Computed values

We ran DFT (PBEsol) on BeZnS2 in P3m1 (-1.5% biaxial strain in the (0001) plane) and found that its perpendicular strain ε$_⊥$ along the (0001) normal is 0.730 %.
We ran DFT (PBEsol) on zinc germanium dinitride in R$\bar{3}$m, rhombohedral (-1.2% biaxial strain in the (0001) plane) and found that its perpendicular strain ε$_⊥$ along the (0001) normal is 0.540 %.
We ran DFT (PBEsol) on AlGaN$_2$ in P3m1, trigonal (+2.4% biaxial strain in the (0001) plane) and found that its perpendicular strain ε$_⊥$ along the (0001) normal is -1.258 %.
We ran DFT (r2SCAN) on alpha-GeTe in R3m (-0.8% biaxial strain in the (0001) plane) and found that its perpendicular strain ε$_⊥$ along the (0001) normal is 0.978 %.
When ZnMgO$_2$ in P$\bar{6}$m2, hexagonal (-1% biaxial strain in the (0001) plane) is calculated with DFT (PBEsol), the perpendicular strain ε$_⊥$ along the (0001) normal is 0.943 %.
We ran DFT (r2SCAN) on SnSi$_3$ in P3m1, trigonal (+1% biaxial strain in the (0001) plane) and found that its perpendicular strain ε$_⊥$ along the (0001) normal is -0.298 %.
We ran DFT (PBEsol) on AlBN2 in R3m (+3% biaxial strain in the (0001) plane) and found that its perpendicular strain ε$_⊥$ along the (0001) normal is -0.826 %.
We ran DFT (PBEsol) on AlGaP$_2$ in P3m1, trigonal (+1% biaxial strain in the (0001) plane) and found that its perpendicular strain ε$_⊥$ along the (0001) normal is -0.444 %.